First-principles data

reaction Al(CH3CH(CH2)CH3)3Cl* + Ti(N(CH3)2)2Cl* → Ti(CH3CH(CH2)CH3)(N(CH3)2)2Cl* + Al(CH3CH(CH2)CH3)2Cl* on Al-terminated γ-TiAl(110) | RPBE//rev-vdW-DF2 (remark: may include the slab's own magnetism; a lower minimum lies just before the saddle) | E_a relative to separately adsorbed reactants: 2.00 eV
clean β-Si3N4(0001) surface, etch step CF3I(g) → CF2 (on 1 N) + F (on 1 Si) + I (on 1 Si) (CF3I breaking its C-I bond), in-plane cell area of 1.50 nm² | r²SCAN+rVV10 (remark: the surface is metastable, as it has a lower form; so low a frequency is only rough) | lower bound on the magnitude of the TS imaginary frequency: 190 cm^-1
L12 HfRh3 | LAK (remark: not checked against measurements) | ρ₀λ figure of merit in the constant-mean-free-path approximation: 7.52 ×10⁻¹⁶ Ω m²
an extra Zn atom in amorphous Al3O3N, charge +2, Fermi level at mid-gap, mean over cells' lowest sites | PBEsol on r²SCAN geometries (remark: not checked against measurements; a learned potential made the glass; the glass settled further in some cells) | E_sol (ref. bulk Zn): 1.14 eV | E_sol vs. isolated Zn atom: -0.44 eV
amorphous InGaZnO4 of low density (5.53 g/cm³), O atom (bonded to 2 In and 1 Ga; 2.73 Å from the defect) at an O vacancy (charge +2; the missing O was bonded to 2 In and 1 Ga; nearest metals In at 2.2 Å, Ga at 2.3 Å, In at 2.4 Å, In at 3.3 Å and Ga at 3.6 Å) | LAK on r²SCAN geometries (remark: such values missed their lab check; a learned potential made the glass) | ¹⁷O quadrupole coupling constant (C_Q): 4.65 MHz
gas-phase DEA channel MoBr2(CO)4 + e⁻ → MoBr2(CO)3⁻ + CO | r²SCAN-D4//ωB97X-D3(BJ) (remark: not checked against measurements) | thermochemical onset at 0 K: -2.28 eV
AlH3(N(CH3)3) on the Al/Ir-terminated IrAl(110) surface | detailed balance with unit sticking on r²SCAN+rVV10//rev-vdW-DF2 (remark: the same calculation in rev-vdW-DF2 missed its lab check on binding energies) | base-10 logarithm of the desorption rate constant in s⁻¹ at 200 °C: -27.2 | base-10 logarithm of the desorption rate constant in s⁻¹ at 300 °C: -19.5 | base-10 logarithm of the desorption rate constant in s⁻¹ at 400 °C: -14.2
Co native oxide surface model: wurtzite CoO(0001), 5.7 OH/nm², all bridging, reaction [C4H9S]* + MoCl5 → Cl* + [C4H9S]MoCl4 at a full inhibitor layer of butanethiol (bound by BuSH + OH* → C4H9S* + H2O; 5.7 per nm²), less one molecule per cell,, surface cell area 1.40 nm², p = 10 Pa | transition-state theory on HSE06-D3(BJ)//r²SCAN+rVV10 (remark: not checked against measurements; from a constrained structure, not a true saddle; in the adsorbed product the ligand only bridges to the surface; its electronic state is in doubt; other bonds change too; the adsorbed precursor is ionized, so this holds only at about one per cell; the top may be a constrained point on the way into the layer; with estimated vibrations) | log10 of the net rate per site in s⁻¹ at 250 °C, for this reaction in the absence of competing ones: -6.3 | log10 of the net rate per site in s⁻¹ at 400 °C, for this reaction in the absence of competing ones: -4.9 | log10 of the net rate per site in s⁻¹ at 550 °C, for this reaction in the absence of competing ones: -4.1
slab model of the monoclinic HfO2 (-101) surface (P21/c, free-standing, 8 cation layers), after adsorption of 1 HF per 35 Å² on each of the two surfaces | one-shot HSE06 on r²SCAN+rVV10 orbitals and geometries (remark: not checked against measurements; sensitive to the arrangement of H; the k-mesh can miss a band edge) | VBM depth below the mean vacuum level of the two faces: 8.43 eV | EA (average of both surfaces): 2.52 eV | calculated energy gap (counting any surface states): 5.90 eV
gaseous Ga(vinyl)3 | PBE0-D3(BJ) | dipole moment μ: 0.00 D | ε_HOMO: -7.68 eV | calculated frontier orbital energy gap: 6.05 eV | zero-point vibrational energy (ZPVE): 330.1 kJ mol⁻¹ | S⦵(298 K): 404 J/(mol K) | harmonic frequency of the mode with the highest IR intensity: 596 cm^-1
PbTiO3(001) thin-film capacitor (polar tetragonal P4mm phase) with Rh-terminated RhAl(001) electrodes at zero bias (short circuit), 16 cation planes thick, ending in TiO2 below and PbO above, CsCl-type RhAl strained to fit the film, abrupt single-domain model, polarized toward the top interface | PBEsol on r²SCAN+rVV10 geometries (remark: the same calculation in HSE06 missed its lab check; the electrode is strained by up to 7.8%) | electron Schottky barrier height with polarization pointing away from the interface: 0.80 eV | n-type SBH (polarization into the interface): 0.54 eV | hole Schottky barrier height with polarization pointing away from the interface: 0.88 eV | depth of the valence-band maximum below the electrode Fermi level (P toward the interface): 1.14 eV
Si(100)-(2×1), with one OH and one H on each dimer, and every OH on the same side of the row, reaction aniline → NHPh* + H* (by N-H scission, opening one of the surface's Si-Si bonds), 1.18 nm² cell | optB88-vdW//r²SCAN+rVV10 (remark: r2SCAN+rVV10 missed its lab check on barriers; the saddle covers only part of the step) | transition-state energy relative to the adsorbed state: 1.27 eV | transition-state energy referenced to the reactants at infinite separation: 0.40 eV
transition state of the gas-phase ligand exchange SiCl4 + Al(N(CH3)2)3 → SiCl3N(CH3)2 + Al(N(CH3)2)2Cl, on the singlet potential energy surface | ωB97X-D3(BJ) | breaking Si–Cl bond length: 2.07 angstrom | bond order (Mayer) of the Si–Cl bond undergoing cleavage: 1.06 | breaking Al–N bond length: 1.83 angstrom | bond order (Mayer) of the Al–N bond undergoing cleavage: 0.91 | r(Si–N) for the bond being formed: 2.87 angstrom | BO_Mayer(Si–N) of the forming bond: 0.13
amorphous Ga-Zn oxide (Ga:Zn = 5:1), O atom (of a hydroxyl; neighbours Ga at 1.85 Å (which has 4 O), Zn at 2.01 Å (5 O); H at 0.966 Å; 0.97 Å from the defect) at interstitial H (charge +1; as a hydroxyl; nearest metals Ga at 2.5 Å, Zn at 2.6 Å, Ga at 2.8 Å, Ga at 3.4 Å and Zn at 3.5 Å) | LAK on r²SCAN geometries (remark: such values missed their lab check; a learned potential made the glass; includes a lasting rearrangement of the glass; the sign means little, as η is near 1) | ¹⁷O quadrupole coupling constant (C_Q): -7.33 MHz | EFG asymmetry parameter η: 0.89
MoO2Cl2 adsorbed on Si-terminated tetragonal MoSi2(112) precovered with 7.3 H per nm², 1.24 nm² cell | r²SCAN+rVV10//rev-vdW-DF2 (remark: the same calculation in rev-vdW-DF2 missed its lab check on clean surfaces; the surface itself rearranges; the layer rearranges into a higher form than its reference, and a lower one may exist; an adsorbed state may be short-lived; it may split as it lands) | adsorption energy (negative values indicate binding): -2.92 eV | coverage-induced change in adsorption energy from the clean surface (positive if weaker): 0.33 eV
interstitial N at the coincidence interface of NiAl(110) with bcc Ta(110), area per solute 0.70 nm², surface cell ratio 2:3, relative rotation 0°, residual Ta strain 0.1% / 0.1% | DFT-PBEsol (remark: not checked against measurements; an idealized interface, with no sites tried inside the Ta) | ground-state-site segregation energy from an interstitial site in bulk NiAl (negative if energetically favourable): -3.99 eV
TaF5 on Ir(111) precovered with 0.25 ML O in fcc sites, (2×2) cell, molecular adsorbate, areal density 0.98 nm⁻² | r²SCAN+rVV10 (remark: not checked against measurements; counts from the monomer, though the vapour can be largely dimers; a bond of the surface opens) | E_ads (negative for stable adsorption): -1.53 eV
gaseous MoO2Br, name: bromodioxomolybdenum | PBE0-D3(BJ)//ωB97X-D3(BJ) (remark: not checked against measurements; a ground state's spin is unsure) | adiabatic electron affinity (EA_a): 2.55 eV | VDE (anion): 2.91 eV
bare (111) face of copper, bis(ethylcyclopentadienyl)ruthenium adsorbed on a full inhibitor layer of methanethiol (bound by MeSH → CH3S* + ½ H2; 6.1 per nm²), less one molecule per cell,, supercell area of 1.48 nm² | transition-state theory on rev-vdW-DF2//r²SCAN+rVV10 (remark: not checked against measurements; the inhibitors move aside, over an unknown barrier; with estimated vibrations) | Arrhenius desorption activation energy of the intact molecule at 250 °C: 0.61 eV | log10 of the molecular desorption rate constant in s⁻¹ at 150 °C: 10.9 | log10 of the molecular desorption rate constant in s⁻¹ at 250 °C: 12.3
rutile TiO2 with 1 Al_Ti and 1 H_i per 8-f.u. cell, (110) layer lattice-matched by strain to IrO2, lowest in energy of the arrangements tried, space group P1, parent rutile cell axes with a ≤ b, single domain under constant strain at 0 K | DFT (LDA) (remark: the same calculation in r2SCAN+rVV10 missed its lab check; the cell is polar, so this may be a frozen ferroelectric's response; undoped rutile TiO2 comes out much too soft) | lowest eigenvalue of ε(0): 43.1 | intermediate principal static relative permittivity: 69.3 | largest principal static dielectric constant: 83.4
AlN(10-10), with one NH2 on each top Al and one H on each top N, band of the symmetric N-H stretch of weakly hydrogen-bonded NH2 bonded to Al (4 modes per cell) at the reacting site before the step N-H* + Hf(NMe2)4 → N-Hf(NMe2)3* + HNMe2, 0.9 nm² cell | rev-vdW-DF2 | average bond length for the stretching mode: 1.025 angstrom
gaseous NbS, name: niobium monosulfide | B2GP-PLYP-D3(BJ)//ωB97X-D3(BJ) (remark: not checked against measurements) | vertical EA: 1.03 eV
gas-phase reaction Ru(CH2CHCH2)2(cod) → Ru(cyclo[CH2CH2CHCHCH2CHCHCH])(CH2CHCH2) + CH3CHCH2, cod: 1,5-cyclooctadiene | transition-state theory on ωB97M(2)//PBE0-D3(BJ) with Lindemann falloff (remark: the same calculation in ωB97M-V missed its lab check on main-group rates) | log₁₀ of the unimolecular rate constant k_uni (s⁻¹) at 300 °C in 100 Pa of N2: -10.5
clean (110)-oriented RuAl surface, C atom (bonded to H, C and 2 Co) of intact adsorbed dicobalt hexacarbonyl tert-butylacetylene, surface coverage 1.00 nm⁻² | PBEsol ΔSCF on r²SCAN+rVV10 geometries (remark: not checked against measurements; at best metastable, as a reacted form is lower) | core-level C 1s binding-energy shift (relative to C bonded to H, C and 2 Co in gaseous CCTBA, after adding the adsorbate-free surface's work function): -1.90 eV